Computed values

DFT-r2SCAN predicts that tetragonal Hf2Ge (I4/mcm, #140) has a slope of ω(P) for the highest-energy phonon of 3.2 cm-1/GPa, a Gruneisen parameter of the highest phonon mode of 1.83, a smallest Gruneisen parameter of phonon modes at 50 cm-1 and above of 1.2 and a bulk modulus of 141 GPa.